Simulation summary

At the r2SCAN+rVV10 level, the (001) face of monoclinic Hg₃SeS₂ (#9) (SeS₂-terminated, with 3 Hg beneath) shows a work function of 6.67 eV. At the r2SCAN meta-GGA level, the (011̄2) face of rhombohedral intermetallic TaRu₃ (#166) (TaRu-terminated, with 2 Ru and TaRu beneath) shows a work function of 4.72 eV. According to r2SCAN meta-GGA, the (100) face of orthorhombic intermetallic La₂NiIrZn₄ (#38) (Zn-terminated, with LaIr beneath) has a work function of 3.81 eV. At the r2SCAN meta-GGA level, the (001) face of tetragonal La₃Ni₄P₄O₂ (#139) (terminated by half a plane of P, with 2 Ni beneath) shows a work function of 4.91 eV. According to r2SCAN meta-GGA, the (101̄1) face of CaCu5-type YNi₅ (terminated by half a plane of Ni, with Ni and Ni beneath) has a work function of 4.27 eV. According to r2SCAN meta-GGA, the (101) face of tetragonal samarium manganese silicide (SmMn₂Si₂) (#139) (Sm-terminated, with Mn beneath) has a work function of 2.83 eV. According to r2SCAN meta-GGA, the (100) face of L12 PdCu₃ (#221) (PdCu-terminated, with 2 Cu beneath) has a work function of 4.86 eV. According to r2SCAN meta-GGA, the (100) surface of Ge3Si (P-4m2) (ending in 2 Ge over GeSi) has a work function of 4.86 eV. At the r2SCAN meta-GGA level, the (101̄0) face of hexagonal calcium gallium germanide (CaGaGe) (#194) (terminated by half a plane of Ca, with GaGe beneath) shows a work function of 3.16 eV. According to r2SCAN meta-GGA, the (100) surface of LiBa2OsO6 (Fm-3m) (ending in half a plane of Ba over O) has a work function of 2.31 eV. At the r2SCAN meta-GGA level, the (110) face of cubic chromium germanide (CrGe) (#198) (Ge-terminated, with CrGe beneath) shows a work function of 4.69 eV. At the r2SCAN meta-GGA level, the (111) surface of YPd2In (Fm-3m) (ending in In over Pd) shows a work function of 4.24 eV. At the r2SCAN meta-GGA level, the (111) face of cubic sodium lithium barium nitride (Na₁₄LiBa₁₄N₆) (#225) (terminated by Na (out of 3 Na), with 3 Na and Ba beneath) shows a work function of 2.51 eV. At the r2SCAN meta-GGA level, the (100) face of orthorhombic intermetallic NbIr (#51) (NbIr-terminated, with NbIr beneath) shows a work function of 4.23 eV. At the r2SCAN meta-GGA level, the (110) face of orthorhombic intermetallic BaAg₃Al₂ (#63) (Ba-terminated, with 2 Al beneath) shows a work function of 2.38 eV. According to r2SCAN meta-GGA, the (31-2) surface of Sc2Zr3C4 (C2/m) (ending in Sc over Zr3C4) has a work function of 3.53 eV. According to r2SCAN meta-GGA, the (101) face of tetragonal intermetallic Tm₃Al₂ (#136) (Al-terminated, with Tm beneath) has a work function of 3.90 eV. At the r2SCAN meta-GGA level, the (100) face of monoclinic nickel germanide (Ni₅Ge) (#12) (NiGe-terminated, with 2 Ni beneath) shows a work function of 4.63 eV. At the r2SCAN+rVV10 level, the (001) face of orthorhombic Sr₂ScGeSe₅ (#36) (terminated by half a plane of Sr, with Se and Sr beneath) shows a work function of 4.52 eV. According to r2SCAN meta-GGA, the (112) face of tetragonal lanthanum platinum gallium germanide (LaPtGa₂Ge) (#107) (Ge-terminated, with LaGa₂ beneath) has a work function of 4.03 eV. According to r2SCAN meta-GGA, the (112) surface of Mn3B4 (Immm) (ending in B over MnB) has a work function of 4.81 eV. At the r2SCAN meta-GGA level, the (001) face of orthorhombic cobalt boride (Co₂B) (#70) (Co-terminated, with 2 B beneath) shows a work function of 4.36 eV. According to r2SCAN meta-GGA, the (112) surface of Cu3SiO4 (I-42m) (ending in 3 O over Cu3Si) has a work function of 5.31 eV. At the r2SCAN meta-GGA level, the (021) face of orthorhombic intermetallic WRu₆Al₅ (#65) (Ru-terminated, with Al, Ru, Al, Ru, Al, Ru and W beneath) shows a work function of 4.51 eV. At the r2SCAN meta-GGA level, the (112̄1) face of hexagonal zirconium osmium arsenide (ZrOsAs) (#189) (terminated by 2 As, with 2 Zr beneath) shows a work function of 4.67 eV. According to r2SCAN meta-GGA, the (10-11) surface of NbMn2 (P63/mmc) (ending in Nb over 2 Mn) has a work function of 4.03 eV. At the r2SCAN+rVV10 level, the (110) face of monoclinic Cd₂Sn₂Sb₃P (#5) (Cd-terminated, with Sb beneath) shows a work function of 3.45 eV. According to r2SCAN meta-GGA, the (100) face of orthorhombic molybdenum germanide (MoGe₂) (#62) (Ge-terminated, with Ge and 2 Mo beneath) has a work function of 4.85 eV. According to r2SCAN meta-GGA, the (001) face of monoclinic platinum aluminum silicide (Pt₄AlSi₃) (#6) (Al-terminated, with Pt beneath) has a work function of 4.03 eV. According to r2SCAN meta-GGA, the (001) surface of TiCuSi2 (P4/nmm) (ending in Si over Ti) has a work function of 4.15 eV. At the r2SCAN meta-GGA level, the (001) face of orthorhombic ruthenium zinc silicide (Ru₆ZnSi₅) (#71) (Ru₂ZnSi-terminated, with Ru₂Si₂ beneath) shows a work function of 4.77 eV. At the r2SCAN meta-GGA level, the (001) face of orthorhombic scandium telluride (Sc₇Te) (#63) (Sc-terminated, with Sc and Sc beneath) shows a work function of 3.34 eV.